Computed values

We ran B2GP-PLYP-D3(BJ)//ωB97X-D3(BJ) on the gas-phase dissociative ionization e⁻ + SiMe3Et → SiMe3⁺ + C2H5 + 2 e⁻ (remark: not checked against measurements) and found that its thermochemical threshold energy at 0 K is 9.84 eV.
We ran LAK on r2SCAN geometries on Nb-doped β-Ga2O3 (C2/m, 2.5% of Ga sites substituted, 9.5×10²⁰ cm⁻³) (periodic array of neutral dopants, site beside 6 O, at the undoped r2SCAN lattice, site symmetry m, no spin-orbit coupling) (remark: the same calculation in HSE06 missed its lab check; dopant states pin the Fermi level, so the carrier count is an estimate) and found that its optical effective mass along a (undoped host with as many electrons in rigid bands) is 0.376 m_e, its optical effective mass along b (undoped host with as many electrons in rigid bands) is 0.371 m_e and its optical effective mass normal to a and b (undoped host with as many electrons in rigid bands) is 0.363 m_e.
We ran transition-state theory on HSE06-D3(BJ) on r2SCAN+rVV10 geometries on one Kr atom on free-standing graphene with a six-atom hole (one ring) whose 6 rim atoms are replaced by N (remark: not checked against measurements; rough, by a factor of ten or more; no tunnelling) and found that its log10 of the rate of crossing the barrier through the sheet in s⁻¹ (per opening, from the gas at 1 bar, 25 °C) is -13.1 and its log10 of the rate of crossing the barrier through the sheet in s⁻¹ (per opening, from the gas at 1 bar, 400 °C) is -2.5.
We ran scalar-relativistic r2SCAN on a pair of neutral I and Pt atoms in vacuum (lowest electronic state found) and found that its energy of the next electron configuration found above the lowest (0.4 Å apart) is 0.59 eV, its energy of the next electron configuration found above the lowest (0.5 Å apart) is 0.62 eV, its energy of the next electron configuration found above the lowest (0.6 Å apart) is 0.29 eV, its energy of the next electron configuration found above the lowest (0.7 Å apart) is 0.35 eV, its energy of the next electron configuration found above the lowest (0.8 Å apart) is 0.18 eV and its energy of the next electron configuration found above the lowest (0.9 Å apart) is 0.70 eV.